DFT results

Formula & Symmetry & Functional & Result \\
\hline
SrPdP2O7 & Imma & r2SCAN shifted to the HSE06 gap & computed blueshift of the absorption onset from the bandgap 2.17 eV; energy at which direct absorption first reaches 10 per micrometre 5.29 eV; direct contribution to the absorption coefficient at 589 nm 0.00 per μm; η$_{max}$ of an ideal 0.5 μm thick solar cell (direct transitions only) 0.5 % \\
CsBiZn$_{2}$Br$_{8}$ & R$\bar{3}$, No. 148 & r2SCAN shifted to the HSE06 gap+SOC & computed blueshift of the absorption onset from the bandgap 0.08 eV; energy at which direct absorption first reaches 10 per micrometre 3.26 eV; direct contribution to the absorption coefficient at 589 nm 0.00 per μm; η$_{max}$ of an ideal 0.5 μm thick solar cell (direct transitions only) 8.4 % \\
V$_{3}$Si$_{2}$O$_{8}$ & Pc, No. 7 & r2SCAN+U shifted to the HSE06 gap & computed blueshift of the absorption onset from the bandgap 0.00 eV; energy at which direct absorption first reaches 10 per micrometre 1.93 eV; η$_{max}$ of an ideal 0.5 μm thick solar cell (direct transitions only) 27.7 % \\
Sr2NbVO6 & I4/m & r2SCAN+U shifted to the HSE06 gap & computed blueshift of the absorption onset from the bandgap 1.76 eV; energy at which direct absorption first reaches 10 per micrometre 3.58 eV; direct contribution to the absorption coefficient at 589 nm 0.024 per μm; η$_{max}$ of an ideal 0.5 μm thick solar cell (direct transitions only) 1.6 % \\